Te2S3 in P21 / r2SCAN+rVV10 / formation energy per atom: 0.02 eV per atom
monoclinic yttrium bismuth oxide (Y2BiO5) in P2_1/c, #14 / r2SCAN+rVV10 / formation energy per atom: -2.90 eV per atom
monoclinic nickel scandium fluoride (NiSc2F10) in C2/m, #12 / DFT-r2SCAN / formation energy per atom: -3.23 eV per atom
orthorhombic CuMgOF2 in Pnnm, #58 / DFT-r2SCAN / formation energy per atom: -2.46 eV per atom
monoclinic indium vanadium oxide (InVO4) in P2_1/m, #11 / DFT-r2SCAN / formation energy per atom: -2.10 eV per atom
monoclinic cesium europium yttrium fluoride (CsEuYF7) in Cm, #8 / r2SCAN+rVV10 / formation energy per atom: -4.04 eV per atom
monoclinic zinc beryllium selenide (Zn2BeSe3) in Cc, #9 / r2SCAN+rVV10 / formation energy per atom: -0.85 eV per atom
monoclinic Ir2SiO7 in P2, #3 / r2SCAN+rVV10 / formation energy per atom: -1.44 eV per atom
monoclinic cobalt gallium boride (CoGaB) in C2/m, #12 / DFT-r2SCAN / formation energy per atom: -0.15 eV per atom
orthorhombic TaSiO4 in Pmma, #51 / DFT-r2SCAN / formation energy per atom: -2.79 eV per atom
CuF2 in P4122 / r2SCAN+rVV10 / formation energy per atom: -1.81 eV per atom [observed: CuF2 (P21/c): formation enthalpy -126.9 kcal/mol (298 K)]
monoclinic palladium hafnium oxide (Pd2HfO5) in P2/m, #10 / DFT-r2SCAN / formation energy per atom: -1.67 eV per atom
tetragonal SbCl4F in I4/m, #87 / optB86b-vdW / formation energy per atom: -1.12 eV per atom
orthorhombic TiTeF8 in P2_12_12_1, #19 / r2SCAN+rVV10 / formation energy per atom: -2.96 eV per atom
tetragonal potassium iridium oxide (KIrO4) in I4_1/amd, #141 / DFT-HSE06 / formation energy per atom: -0.68 eV per atom
Mn2WO4 in Fd-3m / r2SCAN+U / formation energy per atom: -1.83 eV per atom